Relaxed structures from a DFT study of Se on Ge's site at the Lomer edge dislocation in Ge (Fd-3m)

They can include metastable forms and reference structures, such as a clean host or a free molecule. Learned potentials proposed many of the starting structures, and made any amorphous part.

The defect in the dipole's cell (Ge559Se, charge +2), relaxed in r2SCAN:
560
Lattice="19.962 -20.1924 -2.0262 19.9653 20.1924 1.9898 0 0 16.0607" pbc="T T T"
Ge 20.058 -18.038 -0.018
Ge 22.159 -16.589 -0.022
Ge 18.183 -16.55 -0.016
Ge 20.491 -12.27 -0.019
Ge 24.501 -12.27 -0.025
Ge 16.592 -12.208 -0.011
Ge 12.649 -12.085 -0.002
Ge 10.644 -10.753 -0.011
Ge 14.664 -10.768 -0.02
Ge 18.564 -10.789 -0.017
Ge 22.501 -10.819 -0.024
Ge 26.569 -10.846 -0.027
Ge 8.646 -6.768 -0.008
Ge 12.641 -6.767 -0.012
Ge 16.516 -6.607 -0.015
Ge 20.39 -6.491 -0.021
Ge 24.423 -6.451 -0.025
Ge 28.555 -6.308 -0.028
Ge 32.662 -6.308 -0.031
Ge 10.643 -5.471 -0.011
Ge 6.782 -5.262 -0.009
Ge 14.506 -5.262 -0.013
Ge 18.352 -5.056 -0.018
Ge 22.331 -5.034 -0.022
Ge 26.397 -4.957 -0.025
Ge 34.819 -4.958 -0.032
Ge 30.608 -4.779 -0.027
Ge 9.398 -1.31 -0.011
Ge 11.889 -1.31 -0.012
Ge 5.639 -0.821 -0.006
Ge 15.648 -0.82 -0.017
Ge 1.611 -0.749 -0.003
Ge 19.678 -0.749 -0.02
Ge 23.713 -0.698 -0.023
Ge 37.505 -0.698 -0.036
Ge 27.809 -0.562 -0.036
Ge 33.409 -0.562 -0.041
Ge 19.692 -19.444 1.989
Ge 22.34 -15.156 1.986
Ge 18.364 -15.132 1.992
Ge 20.401 -13.697 1.988
Ge 24.428 -13.736 1.983
Ge 16.528 -13.581 1.995
Ge 10.644 -9.421 2.001
Ge 14.657 -9.427 1.991
Ge 18.56 -9.397 1.991
Ge 22.499 -9.367 1.984
Ge 26.569 -9.342 1.981
Ge 30.608 -9.334 1.978
Ge 8.629 -8.101 1.997
Ge 12.657 -8.099 1.994
Ge 16.585 -7.982 1.989
Ge 20.488 -7.917 1.988
Ge 24.5 -7.918 1.982
Ge 28.582 -7.826 1.98
Ge 10.644 -4.172 1.997
Ge 6.871 -3.903 1.998
Ge 14.418 -3.902 1.995
Ge 18.165 -3.641 1.989
Ge 22.148 -3.6 1.984
Ge 26.264 -3.49 1.977
Ge 34.955 -3.49 1.971
Ge 30.609 -3.239 1.977
Ge 8.872 -2.597 1.997
Ge 12.416 -2.598 1.996
Ge 5.194 -2.217 2.002
Ge 16.094 -2.216 1.991
Ge 20.042 -2.155 1.989
Ge 24.063 -2.111 1.986
Ge 37.153 -2.111 1.973
Ge 28.24 -1.968 1.983
Ge 32.977 -1.968 1.978
Ge 8.277 1.972 2
Ge 13.011 1.972 1.993
Ge 4.111 2.112 2.004
Ge 17.178 2.113 1.989
Ge 21.194 2.154 1.987
Ge 25.138 2.214 1.989
Ge 36.08 2.215 1.979
Ge 28.815 2.596 1.999
Ge 32.403 2.593 1.997
Ge 10.643 3.242 1.996
Ge 6.306 3.498 2
Ge 14.981 3.497 1.993
Ge 19.092 3.603 1.989
Ge 23.068 3.642 1.988
Ge 26.814 3.9 1.995
Ge 34.402 3.9 1.991
Ge 30.609 4.138 2.019
Ge 8.62 7.829 1.998
Ge 12.67 7.828 1.995
Ge 16.751 7.921 1.991
Ge 20.762 7.922 1.987
Ge 24.66 7.983 1.986
Ge 28.605 8.107 1.99
Ge 10.645 9.337 1.996
Ge 14.682 9.345 1.993
Ge 18.751 9.372 1.99
Ge 22.688 9.403 1.984
Ge 26.588 9.422 1.976
Ge 24.738 13.585 1.982
Ge 16.832 13.74 1.992
Ge 20.863 13.701 1.988
Ge 22.9 15.135 1.985
Ge 18.921 15.159 1.989
Ge 20.058 -18.037 3.996
Ge 18.181 -16.551 3.997
Ge 22.159 -16.59 3.993
Ge 20.493 -12.269 3.996
Ge 24.502 -12.27 3.99
Ge 16.592 -12.208 4
Ge 12.659 -12.08 4.003
Ge 10.644 -10.762 4.005
Ge 14.666 -10.764 4.001
Ge 18.564 -10.791 3.998
Ge 22.502 -10.818 3.992
Ge 26.57 -10.846 3.989
Ge 8.646 -6.771 4.005
Ge 12.641 -6.77 4.002
Ge 16.512 -6.614 3.999
Ge 20.39 -6.491 3.994
Ge 24.424 -6.449 3.988
Ge 28.555 -6.306 3.986
Ge 32.661 -6.306 3.983
Ge 10.642 -5.473 4.004
Ge 6.782 -5.264 4.006
Ge 14.505 -5.264 4.002
Ge 18.349 -5.06 3.996
Ge 22.331 -5.033 3.993
Ge 26.398 -4.953 3.987
Ge 34.817 -4.954 3.98
Ge 30.608 -4.775 3.985
Ge 9.398 -1.31 4.004
Ge 11.889 -1.31 4.003
Ge 5.64 -0.821 4.009
Ge 15.647 -0.82 3.998
Ge 1.612 -0.748 4.012
Ge 19.676 -0.748 3.995
Ge 23.714 -0.696 3.993
Ge 37.504 -0.695 3.98
Ge 27.817 -0.56 3.992
Ge 33.401 -0.56 3.987
Ge 7.867 0.557 4.007
Ge 13.42 0.558 4
Ge 3.765 0.695 4.011
Ge 17.522 0.697 3.996
Ge 21.559 0.748 3.994
Ge 25.591 0.818 3.995
Ge 35.627 0.819 3.985
Ge 29.361 1.297 3.997
Ge 31.856 1.297 3.995
Ge 10.645 4.778 4.004
Ge 6.438 4.959 4.007
Ge 14.851 4.959 4
Ge 18.913 5.036 3.996
Ge 22.889 5.059 3.994
Ge 26.736 5.27 3.996
Ge 34.482 5.269 3.991
Ge 30.61 5.492 4.002
Ge 8.594 6.31 4.005
Ge 12.694 6.31 4.003
Ge 16.822 6.455 3.999
Ge 20.851 6.496 3.995
Ge 24.723 6.611 3.992
Ge 28.603 6.77 3.993
Ge 32.615 6.771 3.99
Ge 14.685 10.85 4.001
Ge 18.755 10.824 3.997
Ge 22.693 10.796 3.992
Ge 26.596 10.764 3.986
Ge 24.668 12.21 3.987
Ge 16.752 12.274 3.999
Ge 20.764 12.275 3.994
Ge 12.671 12.366 4.003
Ge 19.107 16.592 3.997
Ge 23.088 16.551 3.994
Ge 21.21 18.037 3.995
Ge 19.692 -19.445 6.002
Ge 22.34 -15.156 6.001
Ge 18.364 -15.132 6.003
Ge 20.401 -13.697 6.002
Ge 24.428 -13.736 5.997
Ge 16.528 -13.581 6.006
Ge 10.644 -9.421 6.009
Ge 14.657 -9.426 6.011
Ge 18.56 -9.396 6.005
Ge 22.5 -9.365 6
Ge 26.569 -9.341 5.996
Ge 30.608 -9.332 5.993
Ge 8.629 -8.101 6.014
Ge 12.657 -8.1 6.01
Ge 16.586 -7.982 6.01
Ge 20.489 -7.916 6.003
Ge 24.502 -7.914 5.998
Ge 28.582 -7.824 5.994
Ge 10.643 -4.172 6.011
Ge 6.871 -3.903 6.012
Ge 14.418 -3.903 6.009
Ge 18.165 -3.641 6.002
Ge 22.147 -3.601 6
Ge 26.261 -3.495 5.996
Ge 34.957 -3.495 5.99
Ge 30.609 -3.241 5.993
Ge 8.872 -2.597 6.011
Ge 12.415 -2.599 6.01
Ge 5.194 -2.217 6.016
Ge 16.093 -2.216 6.005
Ge 20.041 -2.156 6.002
Ge 24.062 -2.113 6
Ge 37.154 -2.112 5.986
Ge 28.236 -1.978 5.997
Ge 32.981 -1.978 5.991
Ge 8.277 1.972 6.014
Ge 13.011 1.972 6.008
Ge 4.111 2.112 6.019
Ge 17.178 2.113 6.004
Ge 21.195 2.155 6.001
Ge 25.142 2.218 5.998
Ge 36.075 2.219 5.989
Ge 28.829 2.6 5.996
Ge 32.388 2.599 5.994
Ge 10.643 3.242 6.011
Ge 6.307 3.498 6.015
Ge 14.98 3.497 6.008
Ge 19.091 3.603 6.004
Ge 23.07 3.641 6
Ge 26.823 3.898 5.996
Ge 34.393 3.899 5.992
Ge 30.609 4.162 5.994
Ge 8.621 7.829 6.013
Ge 12.67 7.829 6.01
Ge 16.75 7.922 6.007
Ge 20.76 7.923 6.002
Ge 24.66 7.984 5.998
Ge 28.594 8.112 5.996
Ge 10.645 9.338 6.012
Ge 14.681 9.346 6.009
Ge 18.749 9.374 6.005
Ge 22.688 9.402 5.999
Ge 26.586 9.427 5.996
Ge 24.741 13.579 5.996
Ge 16.831 13.743 6.005
Ge 20.863 13.701 6.002
Ge 22.903 15.131 6
Ge 18.922 15.16 6.004
Ge 20.058 -18.038 8.01
Ge 22.159 -16.59 8.007
Ge 18.183 -16.55 8.009
Ge 20.492 -12.27 8.01
Ge 24.501 -12.27 8.005
Ge 16.592 -12.209 8.011
Ge 12.649 -12.086 8.01
Ge 10.644 -10.754 8.021
Ge 14.664 -10.768 8.021
Ge 18.564 -10.789 8.013
Ge 22.501 -10.818 8.007
Ge 26.569 -10.846 8.003
Ge 8.646 -6.768 8.019
Ge 12.641 -6.767 8.016
Ge 16.516 -6.606 8.014
Ge 20.391 -6.49 8.01
Ge 24.424 -6.449 8.007
Ge 28.556 -6.306 8.003
Ge 32.661 -6.306 8
Ge 10.643 -5.471 8.019
Ge 6.781 -5.262 8.021
Ge 14.506 -5.262 8.017
Ge 18.352 -5.055 8.011
Ge 22.332 -5.033 8.009
Ge 26.398 -4.954 8.006
Ge 34.817 -4.953 8
Ge 30.608 -4.776 8.001
Ge 9.399 -1.31 8.019
Ge 11.889 -1.311 8.018
Ge 5.64 -0.821 8.024
Ge 15.646 -0.82 8.013
Ge 1.613 -0.749 8.027
Ge 19.676 -0.749 8.01
Ge 23.714 -0.696 8.007
Ge 37.504 -0.695 7.993
Ge 27.817 -0.561 8.001
Ge 33.401 -0.56 7.995
Ge 7.867 0.557 8.022
Ge 13.419 0.558 8.015
Ge 3.765 0.695 8.026
Ge 17.522 0.696 8.011
Ge 21.558 0.747 8.007
Ge 25.59 0.818 8.002
Ge 35.628 0.819 7.992
Ge 29.361 1.297 7.994
Ge 31.856 1.297 7.993
Ge 10.645 4.778 8.019
Ge 6.438 4.959 8.022
Ge 14.851 4.959 8.015
Ge 18.913 5.036 8.011
Ge 22.889 5.059 8.006
Ge 26.736 5.269 7.996
Ge 34.482 5.269 7.992
Ge 30.61 5.494 7.984
Ge 8.594 6.31 8.02
Ge 12.694 6.31 8.018
Ge 16.822 6.455 8.014
Ge 20.852 6.495 8.009
Ge 24.723 6.611 8.003
Ge 28.602 6.771 7.999
Ge 32.616 6.772 7.996
Ge 18.753 10.827 8.013
Ge 22.693 10.797 8.006
Ge 26.595 10.765 8.006
Ge 14.684 10.851 8.016
Ge 24.667 12.211 8.007
Ge 16.75 12.278 8.015
Ge 20.763 12.276 8.01
Ge 12.67 12.368 8.018
Ge 19.107 16.592 8.012
Ge 23.089 16.551 8.007
Ge 21.211 18.037 8.008
Ge 19.689 -19.444 10.018
Ge 22.338 -15.157 10.016
Ge 18.364 -15.134 10.018
Ge 20.401 -13.696 10.018
Ge 24.427 -13.736 10.013
Ge 16.536 -13.574 10.022
Ge 10.644 -9.413 10.024
Ge 14.662 -9.417 10.021
Ge 18.56 -9.396 10.02
Ge 22.499 -9.367 10.014
Ge 26.569 -9.342 10.011
Ge 30.608 -9.334 10.008
Ge 8.627 -8.096 10.028
Ge 12.659 -8.094 10.025
Ge 16.59 -7.976 10.021
Ge 20.489 -7.917 10.018
Ge 24.501 -7.918 10.013
Ge 28.582 -7.826 10.009
Ge 10.643 -4.17 10.026
Ge 6.871 -3.902 10.028
Ge 14.418 -3.901 10.024
Ge 18.166 -3.639 10.019
Ge 22.148 -3.6 10.016
Ge 26.263 -3.491 10.015
Ge 34.955 -3.49 10.01
Ge 30.609 -3.239 10.01
Ge 8.871 -2.596 10.027
Ge 12.416 -2.597 10.026
Ge 5.193 -2.217 10.031
Ge 16.094 -2.215 10.021
Ge 20.043 -2.154 10.018
Ge 24.063 -2.111 10.014
Ge 37.153 -2.111 10.001
Ge 28.24 -1.969 10.009
Ge 32.976 -1.968 10.004
Ge 8.277 1.972 10.029
Ge 13.011 1.972 10.023
Ge 4.111 2.112 10.034
Ge 17.179 2.113 10.019
Ge 21.194 2.153 10.015
Ge 25.138 2.214 10.008
Ge 36.08 2.215 9.999
Ge 28.815 2.597 9.992
Ge 32.403 2.594 9.991
Ge 10.643 3.242 10.026
Ge 6.306 3.498 10.03
Ge 14.981 3.497 10.023
Ge 19.092 3.603 10.019
Ge 23.068 3.641 10.013
Ge 26.813 3.9 9.997
Ge 34.403 3.9 9.993
Ge 30.609 4.139 9.966
Ge 8.62 7.829 10.028
Ge 12.67 7.829 10.025
Ge 16.751 7.922 10.022
Ge 20.762 7.922 10.016
Ge 24.661 7.983 10.009
Ge 28.604 8.107 10.002
Ge 10.645 9.338 10.027
Ge 14.681 9.346 10.024
Ge 18.75 9.373 10.02
Ge 22.688 9.403 10.014
Ge 26.587 9.424 10.017
Ge 24.737 13.586 10.011
Ge 16.83 13.743 10.024
Ge 20.862 13.702 10.018
Ge 22.899 15.136 10.015
Ge 18.921 15.16 10.02
Ge 30.609 5.573 11.882
Ge 20.039 -18.038 12.027
Ge 22.148 -16.59 12.023
Ge 18.162 -16.545 12.027
Ge 20.493 -12.269 12.026
Ge 24.502 -12.27 12.02
Ge 16.593 -12.207 12.031
Ge 12.658 -12.058 12.035
Ge 14.675 -10.753 12.03
Ge 18.566 -10.788 12.029
Ge 22.501 -10.818 12.022
Ge 26.57 -10.846 12.019
Ge 10.644 -10.743 12.036
Ge 8.646 -6.767 12.036
Ge 12.641 -6.765 12.033
Ge 16.515 -6.607 12.03
Ge 20.39 -6.491 12.025
Ge 24.423 -6.451 12.02
Ge 28.555 -6.308 12.017
Ge 32.662 -6.308 12.014
Ge 10.643 -5.47 12.034
Ge 6.781 -5.261 12.036
Ge 14.506 -5.261 12.032
Ge 18.352 -5.056 12.027
Ge 22.331 -5.034 12.023
Ge 26.397 -4.957 12.019
Ge 34.819 -4.958 12.012
Ge 30.608 -4.779 12.014
Ge 9.398 -1.309 12.034
Ge 11.889 -1.31 12.033
Ge 5.639 -0.821 12.04
Ge 15.648 -0.82 12.028
Ge 1.611 -0.748 12.043
Ge 19.678 -0.748 12.026
Ge 23.714 -0.699 12.023
Ge 37.505 -0.698 12.01
Ge 27.811 -0.562 12.028
Ge 33.408 -0.562 12.022
Ge 7.866 0.557 12.037
Ge 13.421 0.558 12.03
Ge 3.763 0.695 12.041
Ge 17.524 0.697 12.026
Ge 21.562 0.748 12.022
Ge 25.589 0.82 12.016
Ge 35.63 0.821 12.006
Ge 29.367 1.302 11.988
Ge 31.85 1.301 11.988
Ge 10.644 4.778 12.034
Ge 6.437 4.959 12.037
Ge 14.852 4.958 12.03
Ge 18.914 5.035 12.026
Ge 22.889 5.057 12.02
Ge 26.721 5.262 12
Ge 34.497 5.261 11.996
Ge 8.593 6.31 12.035
Ge 12.694 6.31 12.033
Ge 16.823 6.455 12.029
Ge 20.851 6.496 12.025
Ge 24.716 6.617 12.019
Ge 28.563 6.788 12.035
Ge 32.655 6.787 12.033
Ge 14.685 10.85 12.032
Ge 18.754 10.825 12.028
Ge 22.692 10.797 12.021
Ge 26.591 10.774 12.017
Ge 24.663 12.217 12.019
Ge 16.752 12.274 12.03
Ge 20.763 12.275 12.024
Ge 12.671 12.366 12.033
Ge 19.107 16.592 12.028
Ge 23.087 16.552 12.024
Ge 21.21 18.038 12.024
Ge 19.69 -19.445 14.036
Ge 22.338 -15.157 14.031
Ge 18.364 -15.134 14.038
Ge 20.4 -13.696 14.032
Ge 24.427 -13.737 14.027
Ge 16.537 -13.574 14.04
Ge 10.644 -9.412 14.047
Ge 14.662 -9.418 14.041
Ge 18.56 -9.396 14.037
Ge 22.499 -9.367 14.03
Ge 26.569 -9.342 14.026
Ge 30.608 -9.334 14.023
Ge 8.627 -8.096 14.044
Ge 12.659 -8.094 14.04
Ge 16.589 -7.976 14.038
Ge 20.489 -7.917 14.033
Ge 24.501 -7.918 14.028
Ge 28.582 -7.826 14.025
Ge 10.643 -4.17 14.042
Ge 6.871 -3.902 14.044
Ge 14.418 -3.901 14.04
Ge 18.166 -3.64 14.034
Ge 22.147 -3.602 14.031
Ge 26.259 -3.497 14.027
Ge 34.96 -3.498 14.021
Ge 30.61 -3.248 14.023
Ge 8.871 -2.596 14.042
Ge 12.416 -2.597 14.041
Ge 5.193 -2.217 14.047
Ge 16.094 -2.216 14.036
Ge 20.043 -2.155 14.033
Ge 24.062 -2.113 14.03
Ge 37.154 -2.113 14.017
Ge 28.239 -1.982 14.026
Ge 32.979 -1.983 14.02
Ge 8.274 1.972 14.045
Ge 13.014 1.972 14.038
Ge 4.103 2.112 14.049
Ge 17.186 2.113 14.034
Ge 21.212 2.154 14.031
Ge 25.168 2.211 14.028
Ge 36.05 2.211 14.02
Ge 28.787 2.54 14.026
Ge 32.429 2.541 14.025
Ge 10.643 3.243 14.041
Ge 6.302 3.498 14.045
Ge 14.985 3.497 14.038
Ge 19.102 3.603 14.034
Ge 23.089 3.646 14.031
Ge 26.825 3.937 14.026
Ge 34.392 3.936 14.023
Se 30.608 4.21 14.023
Ge 8.62 7.829 14.043
Ge 12.67 7.828 14.04
Ge 16.751 7.922 14.037
Ge 20.761 7.923 14.032
Ge 24.659 7.985 14.028
Ge 28.595 8.134 14.028
Ge 10.644 9.337 14.042
Ge 14.681 9.346 14.039
Ge 18.75 9.373 14.035
Ge 22.686 9.405 14.029
Ge 26.576 9.438 14.026
Ge 24.738 13.585 14.027
Ge 16.832 13.74 14.038
Ge 20.863 13.701 14.033
Ge 22.9 15.135 14.03
Ge 18.921 15.159 14.034
Ge 13.42 0.558 16.046
Ge 17.523 0.696 16.042
Ge 21.561 0.747 16.04
Ge 25.587 0.821 16.042
Ge 35.631 0.821 16.033
Ge 10.644 4.778 16.05
Ge 14.852 4.959 16.046
Ge 18.914 5.035 16.041
Ge 22.889 5.057 16.04
Ge 34.498 5.262 16.049
Ge 12.694 6.31 16.048
Ge 16.823 6.455 16.044
Ge 20.851 6.496 16.04
Ge 24.715 6.618 16.036
Ge 28.563 6.787 16.019
Ge 32.654 6.787 16.016
Ge 14.685 10.849 16.047
Ge 18.754 10.825 16.043
Ge 22.693 10.797 16.037
Ge 26.591 10.773 16.036
Ge 24.664 12.216 16.036
Ge 16.752 12.274 16.045
Ge 20.763 12.275 16.04
Ge 12.671 12.366 16.048
Ge 19.108 16.59 16.043
Ge 23.088 16.552 16.039
Ge 21.21 18.037 16.04
Ge 7.866 0.557 16.053
Ge 3.763 0.695 16.057
Ge 29.367 1.301 16.064
Ge 31.85 1.3 16.06
Ge 6.437 4.959 16.053
Ge 26.721 5.262 16.053
Ge 8.593 6.31 16.05
Ge 30.61 5.572 16.163
